Q: What does LAK on r2SCAN geometries give for an In atom (bonded to 6 O; 3.14 Å from the defect) at interstitial H (charge +1; as a hydroxyl; nearest metals Zn at 2.4 Å, Ga at 2.6 Å, Ga at 2.6 Å, In at 3.1 Å and Zn at 3.2 Å) in amorphous InGaZnO4 with a low mass density of 5.53 g cm⁻³ (remark: such values missed their lab check, which had only other elements; a learned potential made the glass)?
A: The indium-115 quadrupolar coupling C_Q is 114 MHz.

Q: What does DFT (r2SCAN) give for an In atom (neighbours O at 2.13, 2.18, 2.24, 2.27 and 2.27 Å; H at 1.84 Å; nearest metal Zn at 2.85 Å; 1.84 Å from the defect) at interstitial H (charge -1; as H on metal; nearest metals In at 1.8 Å, Zn at 2.2 Å, Zn at 2.5 Å, Zn at 3.2 Å and In at 3.3 Å) in amorphous In-Ga-Zn-O (In:Ga:Zn = 5:1:6) (remark: such values missed their lab check, which had only other elements; a learned potential made the glass; usually not the lowest form at this charge)?
A: The indium-115 quadrupolar coupling C_Q is -250 MHz and the quadrupolar asymmetry is 0.49.

Task: estimate the DFT (r2SCAN) result for an In atom (bonded to 5 O at 2.07 to 2.31 Å) in amorphous In-Ga-Zn-O (In:Ga:Zn = 2:2:1) (defect-free, quenched sample 5) (remark: such values missed their lab check, which had only other elements; a learned potential made the glass).
Answer: indium-115 quadrupolar coupling C_Q 88 MHz and quadrupolar asymmetry 0.54

Q: What does LAK on r2SCAN geometries give for an In atom (bonded to 6 O at 2.11 to 2.59 Å) in amorphous In2O3 (defect-free, quenched sample 4) (remark: such values missed their lab check, which had only other elements; a learned potential made the glass)?
A: The indium-115 quadrupolar coupling C_Q is 218 MHz.

Task: estimate the LAK on r2SCAN geometries result for an In atom (bonded to 5 O; 3.70 Å from the defect) at interstitial H (charge -1; as a hydroxyl; nearest metals In at 2.4 Å, In at 2.5 Å, In at 2.6 Å, In at 2.9 Å and In at 3.1 Å) in amorphous In-Ga-Zn-O (In:Ga:Zn = 10:1:1) (remark: such values missed their lab check, which had only other elements; a learned potential made the glass; it may ionize in a larger cell; metals trap two of the electrons, and in HSE06 such forms are almost never as stable as charge +1).
Answer: indium-115 quadrupolar coupling C_Q 128 MHz